First-principles data

r2SCAN meta-GGA predicts that monoclinic Sc2Hf2N3 (C2/m) has a B_0 of 187 GPa. r2SCAN meta-GGA predicts that Sr2ZnO3 (Pnma) has a number of 3d electrons per zinc atom in filled states of 9.9, a barycentre of the filled part of the Zn 3d band referenced to the valence band edge E_v of -4.88 eV, a number of 2p electrons per oxygen atom in filled states of 5.4 and a barycentre of the filled part of the O 2p band referenced to the valence band edge E_v of -1.40 eV.